First-principles data

Task: estimate the r2SCAN+rVV10 result for Ag2 Na1 S4 Ta1 (Fmm2).
Answer: magnetic moment 0.0 μB/atom

Q: What does r2SCAN give for As3 P1 Pd2 (R-3)?
A: The magnetic moment is 0.0 μB/atom.

Task: estimate the r2SCAN result for hexagonal Y2O2S (P-3m1).
Answer: magnetic moment 0.0 μB/atom

Task: estimate the r2SCAN result for B2 Ca1 Os2 (Fddd).
Answer: magnetic moment 0.0 μB/atom

Task: estimate the r2SCAN result for As1 S2 Ta1 (R-3m) (remark: the magnetic order is undecided).
Answer: magnetic moment 0.2 μB/atom

Task: estimate the r2SCAN result for Ca2 Rh1 Si3 (P6/mmm).
Answer: magnetic moment 0.0 μB/atom

Task: estimate the r2SCAN result for ellisite (Tl3AsS3) (R3m).
Answer: magnetic moment 0.0 μB/atom

Task: estimate the PBEsol result for Ca2AsBr (I41/amd).
Answer: magnetic moment 0.0 μB/atom